Calculated properties

Crystal & Space group & System & Functional & Remark & Result & experiment \\
\hline
Zn2GeTe4 & I-42m & +0.75% uniaxial strain along [100] & DFT-r2SCAN & - & lowest optical phonon at the zone centre (negative if imaginary) 56.66 cm⁻¹ & - \\
AuRbClF2 & C2/m & - & DFT-PBEsol & doubtful & mean electron effective mass 4.58 electron masses & - \\
W2V & I4/mmm & - & DFT-PBEsol & - & volume 14.7 Å³ per atom & - \\
Y4Ga3Zn & Imm2 & - & DFT-PBEsol & - & volume 22.8 Å³ per atom & - \\
Ru5NiFe2 & I4/mmm & - & r2SCAN+rVV10 & - & formation energy 0.32 eV per atom & - \\
IrRh2 & P-3m1 & - & DFT-PBEsol & - & density of states within about 0.2 eV of the Fermi level 1.139 states/eV per atom; mean Fermi velocity 5.490 10⁵ m/s; Drude plasma energy (mean over directions) 9.472 eV; Drude plasma energy (in the basal plane) 9.687 eV; Drude plasma energy (along c) 9.028 eV; resistivity times mean free path, ρλ (mean over directions) 3.799 10⁻¹⁶ Ω m² & - \\
PtZrHf2S8 & C2/m & - & DFT-HSE06 & - & mean distance from the Zr site to its 6 nearest neighbours 2.565 Å & - \\
L10 PtV & - & +1% uniaxial deformation along [001] & PBEsol+D3(BJ)-ATM & - & density of states within about 0.2 eV of the Fermi level 0.661 states/eV per atom; mean Fermi velocity 4.810 10⁵ m/s; energy relative to the unstrained cell 1.481 meV/atom; uniaxial stress, positive in tension 4.014 GPa & - \\
GaAl4InN6 & Cm & - & r2SCAN+D3(BJ) & - & static dielectric constant 9.1 & - \\
Y6Cr2InN3 & C2/m & - & DFT-r2SCAN & not the ground state & net magnetic moment 0.62 μB per atom & - \\
ZrSiC2 & P3m1 & +2.4% (0001) biaxial strain & DFT-r2SCAN & - & volume 13.7 Å³ per atom & - \\
Mg2CaSb2 & P-3m1 & at 6 GPa & DFT-PBEsol & - & calculated smallest direct gap 1.419 eV & - \\
ordered Mg0.2Cd0.8O & I4/m & +1% (100) biaxial strain & DFT-HSE06 & - & lowest optical phonon at the zone centre (negative if imaginary) -50.41 cm⁻¹ & - \\
SnPb5S5Te & P3m1 & - & rVV10 & - & elastic constant C44 21.11 GPa; Poisson's ratio (Hill average) 0.281; longitudinal speed of sound in a polycrystal 2.906 km/s; transverse speed of sound in a polycrystal 1.603 km/s; elastic Debye temperature 172.7 K & - \\
RbCs2PF6 & Fm-3m & - & DFT (LDA) & - & hole mass (harmonic mean over directions) 1.278 m_e; shear modulus (Hill average) 15.55 GPa; Young's modulus (Hill average) 42.60 GPa; elastic constant C11 106.1 GPa; elastic constant C12 28.80 GPa & - \\
Ta2Mo2S7Se & P3m1 & - & HSE06+D3(BJ) & - & formation energy -1.12 eV per atom & - \\
AsNbO4 & I41/a & - & DFT-PBEsol & - & mean electron effective mass 0.70 electron masses & - \\
Mn5Ga & Cmmm & - & DFT-PBEsol & - & formation energy -0.07 eV per atom & - \\
Co2LuGe2 & I4/mmm & uniaxial strain ∥ [001]: +3%, transverse dimensions constant & DFT-r2SCAN & - & mean distance to the nearest neighbour 2.461 Å; shortest distance from Ge to its first shell of neighbours 2.318 Å; longest distance from Ge to its first shell of neighbours 2.607 Å & - \\
Ag2CuMg4 & R-3m & - & DFT-PBEsol & - & density of states within about 0.2 eV of the Fermi level 0.312 states/eV per atom; shear modulus (Hill average) 23.27 GPa; Young's modulus (Hill average) 61.68 GPa; elastic constant C11 99.46 GPa; elastic constant C12 51.35 GPa; elastic constant C13 35.87 GPa & - \\
Pt4Zr3Sb4 & I-42m & - & DFT-PBEsol & - & bulk modulus 126 GPa & - \\
GaTi3 & Pmmn & - & DFT-PBEsol & - & resistivity at 300 K 72.4 μΩ cm & - \\
Ga3RuCaLi & R3m & +1.5% (0001) biaxial strain & DFT-HSE06 & - & lowest optical phonon at the zone centre (negative if imaginary) 112.8 cm⁻¹ & - \\
La5Si & Cmmm & - & r2SCAN+D3(BJ)-ATM & - & volume 31.0 Å³ per atom & - \\
InCuZr & P63/mmc & - & DFT (LDA) & doubtful: it includes the strain energy of another functional's geometry & formation energy -0.27 eV per atom & - \\
ordered SnS1.5Se0.5 & Ima2 & - & PET-MAD-S 1.6 (machine-learned potential) & - & volume 24.4 Å³ per atom & - \\
HfTiGe2Te2 & P4mm & - & DFT (LDA) & - & volume 19.4 Å³ per atom & - \\
Al6Cu3ScHf2 & C2/m & - & r2SCAN+SOC & - & volume 15.9 Å³ per atom & - \\
Al5RhTi2 & Cmmm & - & optB88-vdW & - & density of states within about 0.2 eV of the Fermi level 0.600 states/eV per atom & - \\
PtS2 & P63mc & - & PBEsol on HSE06 bands + spin-orbit coupling & - & hole mobility at 300 K (mean over directions) 38.00 cm²/(V s); hole mobility at 300 K (in the basal plane) 36.74 cm²/(V s); hole mobility at 300 K (along c) 40.53 cm²/(V s) & - \\
zinc(II) sulfide & P3m1 & +1% (10-10) biaxial strain & EV93 & - & calculated smallest direct gap 2.676 eV & unstrained ZnS (zincblende, F-43m): band gap 3.68 eV (300 K) \\
ordered Sn0.5Ge1.5O3 & R3 & - & r2SCAN+rVV10 & doubtful & lattice constant c 19.45 Å & - \\